Crystal, Space group, System, Theory, Remark, Weakest principal silicon-29 hyperfine coupling [MHz], Middle principal silicon-29 HFC value by magnitude [MHz], Silicon-29 hyperfine interaction along the principal axis of strongest coupling [MHz]
elemental silicon (Si), -, "substitutional Cl impurity (Cl_Si), charge 0, spin 1/2, about C1 symmetry, nucleus: Si with 4 Si at 2.35 to 2.36 Å, 6.82 Å from the atom with the most spin", DFT-HSE06, "may be spin-contaminated; rough, as it's sensitive to the k-mesh; the isotropic part lacks core polarization", -40.8, -43.2, -51.0
4H-carborundum, -, "Mg replacing Si complexed with P replacing C (Mg_Si–P_C), 4H polytype, charge +2, spin 3/2, on the quasi-cubic site of C and the quasi-cubic site of Si, about C3v symmetry, nucleus: Si with 4 C at 1.85 to 1.88 Å, 1.85 Å from the atom with the most spin, mean of 6 alike", DFT-HSE06, the isotropic part lacks core polarization, 10.1, 10.5, 10.8
zircon-type hafnium(IV) silicate, -, "F replacing O complexed with N replacing O (F_O–N_O), charge +1, spin 1/2, about Cs symmetry, nucleus: Si with 3 O at 1.62 to 1.63 Å and 1 N at 1.74 Å, 1.74 Å from the atom with the most spin", DFT-HSE06, the isotropic part lacks core polarization, 32.4, 33.5, 36.0
alpha-quartz SiO2, P3221, "Mg on Si's site next to S on O's site, charge +1, spin 1/2, about C1 symmetry, nucleus: Si with 3 O at 1.59 to 1.61 Å and 1 S at 2.32 Å, 2.32 Å from the atom with the most spin", DFT-HSE06, this charge is never the stable one; the isotropic part lacks core polarization, 14.0, 15.8, 17.5